Computed values

## isolated slab with 6 metal-atom layers built from bulk ferroelectric Pca21 ZrO₂ in the (001) orientation, polar axis ∥ c, H₂O adsorbed on both sides (2 per side per 27 Å² cell), the positive side losing 1 H⁺ per cell to the negative side
LDA on r²SCAN+rVV10 geometries results
remark: not checked against measurements; rough, as the bare film leaves this phase
reaction energy ΔE_rxn for H₂O uptake (per cell, bare-film reference, negative if downhill): -8.448 eV

## free-standing (100) slab of tetragonal (P42/nmc) HfO₂ with 8 cation layers, indexed with a = 3.6 Å, b = 3.6 Å, c = 5.2 Å, 1 × (O → NH) per 37 Å² on each surface
r²SCAN+rVV10 results
remark: not checked against measurements; the film left that phase as it relaxed, and what it became depends on the search; rough, as the bare film leaves this phase
E_sub per O replaced by NH (referenced to the clean slab, NH₃ consumed, H₂O formed, negative if favored): 1.186 eV

## isolated slab with 12 metal-atom layers built from bulk ferroelectric Pca21 Hf₀.₅Zr₀.₅O₂ in the (001) orientation, polar c axis, alternating Hf/Zr planes, 1 × (F⁻ added to the positive face, O → F on the negative face) per 26 Å² surface cell
r²SCAN+rVV10 results
remark: not checked against measurements; rough, as the bare film leaves this phase
energy change ΔE on adding charges to the faces of the bare film by uptake of HF and loss of H₂O (per pair, negative when favoured): -2.725 eV